Simulation summary

Task: estimate the PBEsol+D3 result for Mg3HgTe2Se2 (Cmm2).
Answer: formation energy -0.77 eV per atom

Task: estimate the HSE06 result for monoclinic AuLa2P2O(110) (C2/m) (4.0 Å thick).
Answer: calculated band gap 2.03 eV

Task: estimate the TM result for K2NaH3Cl6 (C2/m) (remark: doubtful: it includes the strain energy of another functional's geometry).
Answer: mixing enthalpy with respect to R-3m KHCl2 and R-3m NaHCl2 3.262 meV atom⁻¹

Task: estimate the PET-MAD-S 1.6 (machine-learned potential) result for a neutral mercury-on-cadmium antisite defect (site 3 of 6) in rhombohedral HgCd6Se7 (R3m) (42-atom supercell, elemental reference states).
Answer: defect formation energy 1.02 eV

Task: estimate the HSE06 result for monoclinic bismuth oxyselenide (C2/c).
Answer: unit cell dimension a 10.32 Å, b-axis length 6.764 Å, unit cell dimension c 6.999 Å, density 8.604 g/cc, mean nearest-neighbour distance 2.301 Å and lattice parameter β (conventional cell) 123.3 °

Task: estimate the PBEsol result for tetragonal MnY2MgB (P4/mmm).
Answer: compression modulus 70 GPa

Q: What does PBEsol give for orthorhombic AlBiO3 (Pnma)?
A: The average volume per atom is 10.8 Å³ per atom.

Q: What does r²SCAN give for a neutral Fe-on-Ga antisite in Mn2FeGaC (P4/mmm) (30-atom cell, from the pure elements)?
A: The defect formation energy is 0.73 eV.

Task: estimate the mBEEF result for rhombohedral LuFrSe2(11-20) (R-3m) (10.3 Å thick) (remark: doubtful: it includes the strain energy of another functional's geometry).
Answer: E_surf 0.40 J m-2

Task: estimate the HSE06 result for monoclinic MnCr5(110) (C2/m) (10.6 Å thick).
Answer: D(E) averaged from about 0.2 eV below to about 0.2 eV above EF 0.603 states/eV per atom

Task: estimate the HISS result for hexagonal Nb4B2SnGe(11-20) (P-6m2) (4.9 Å thick).
Answer: calculated band gap 0.00 eV

Q: What does PET-MAD-S 1.6 (machine-learned potential) give for cubic IrFr3F6 (Fm-3m)?
A: The lowest optical phonon frequency at Γ (imaginary shown as negative) is -50.62 cm-1.

Q: What does PBEsol give for rhombohedral palladium(0001) (R-3m) (20.4 Å thick)?
A: The work function φ is 5.42 eV.
In the lab, Pd (Fm-3m) shows a work function of 5.12 eV (given as minus the chemical potential of the bulk metal).

Task: estimate the r²SCAN result for V substituting for Cr in TaWCr2 (Fm-3m) (1 in 16).
Answer: energy of substitution -0.26 eV

Q: What does PBEsol give for hexagonal Y5Ge3 (P6_3/mcm)?
A: The D(E) averaged from about 0.4 eV below to about 0.4 eV above EF is 0.640 states/eV per atom.

Task: estimate the PBE0@PBE result for a germanium atom occupying a boron lattice site in trigonal AlBN2 (P3m1) (substituted fraction x = 1/9).
Answer: calculated maximum bandgap in the neighbourhood of the Fermi energy 2.349 eV, calculated HOMO-LUMO gap 1.825 eV, net spin magnetic moment per cell 1 μ_B and largest atomic spin magnetic moment 0.133 μ_B